Calculated properties

When trigonal Y3AsTe2 (space group P-3m1) (-0.75% biaxial strain in the (0001) plane) is calculated with PBEsol, the cell volume per atom is 26.5 Å³ per atom. When monoclinic WAs2 (space group C2/m) (+1% uniaxial strain along [010]) is calculated with r2SCAN, the largest W–ligand distance in the first coordination shell is 3.382 Å and the mean ε_trans is -0.219 %. When NiCu2Sn2 (space group P-6m2) is calculated with r2SCAN-L, the ΔH_f is -0.05 eV atom⁻¹. When Ti4InC2S (space group P-6m2) is calculated with HSE06 (remark: doubtful: it includes the strain energy of another functional's geometry), the ΔH_f is -1.13 eV atom⁻¹. We ran PET-MAD-S 1.6 (machine-learned potential) on cubic SrPdF6 (space group Fm-3m) (+3% biaxial strain in the (001) plane, other dimensions held) and found that its E_strained − E_unstrained is 13.70 meV atom⁻¹ and its average in-plane stress (σ_xx + σ_yy)/2 (tensile > 0) is 3.337 GPa. We ran PBEsol on monoclinic TaNbPt2Zn8 (space group C2/m) and found that its ΔH_f is -0.11 eV atom⁻¹. We ran LDA on monoclinic Ta2CrMn2Fe (space group C2/m) and found that its density of electronic states g(E) within roughly 0.2 eV on either side of the Fermi level is 1.434 states/eV per atom, its spin polarization ratio near the Fermi energy is -10.68 % and its maximum spin magnetic moment on a single atom is 1.096 μB. We ran r2SCAN+D3(BJ) on Mg3Zn4Te7 (space group R3m) (remark: doubtful: it includes the strain energy of another functional's geometry) and found that its ΔH_f is -0.73 eV atom⁻¹. We ran PBE0-1/3 on orthorhombic As2Te5 (space group Fdd2) and found that its computed energy gap is 1.98 eV. We ran PBEsol on tetragonal Ti5Co (space group P4/mmm) and found that its cell volume per atom is 15.2 Å³ per atom. When CdPbGeO4 (space group Pmc21) (+0.8% biaxial strain in the (100) plane) is calculated with HSEsol+SOC (remark: doubtful), the computed energy gap is 0.38 eV. When orthorhombic In3AsSb2 (space group Pmm2) is calculated with PBEsol, the ΔH_f is -0.10 eV atom⁻¹. We ran SOGGA on V2WMoSi4 (space group Pmm2) and found that its ΔH_f is -0.37 eV atom⁻¹. We ran PBEsol on Zn4SeS2Te (space group Cm) (+3.6% uniaxial strain along [100], other dimensions held) and found that its computed smallest valence-to-conduction band gap at the same k-point is 0.486 eV. When tetragonal Mg2CuSi2 (space group P4/mbm) is calculated with HSE06, the cell volume per atom is 16.7 Å³ per atom. When cubic ScZnNiIn (space group F-43m) is calculated with LDA, the ΔH_f is -0.42 eV atom⁻¹. When Cr2NiAu3Pd2 (space group Fmmm) is calculated with PBEsol+DMFT, the maximum dynamically screened moment of a d shell in the paramagnetic state is 4.304 μB and the largest instantaneous d-shell moment m_inst is 4.393 μB. When tetragonal Na2GeMoN4 (space group I-4) is calculated with r2SCAN+D3(BJ)-ATM, the static relative permittivity is 12.2. When hexagonal MgZnAl (space group P-62m) is calculated with r2SCAN, the resistivity ρ at 300 K is 8.2 μΩ cm. When tetragonal AgHg2AlO4 (space group I-42m) is calculated with LDA, the ΔH_f is -1.45 eV atom⁻¹. When cubic WPt3 (space group Pm-3m) is calculated with OFR2, the cell volume per atom is 15.2 Å³ per atom. We ran PBEsol on cubic BTaO4 (space group F-43m) and found that its ΔH_f is -2.60 eV atom⁻¹. When tetragonal CdCuGe2P4 (space group I-4) is calculated with r2SCAN, the ΔH_f is -0.10 eV atom⁻¹. When monoclinic NbAl (space group P2_1/m) is calculated with SCAN+rVV10, the computed energy gap is 0.00 eV.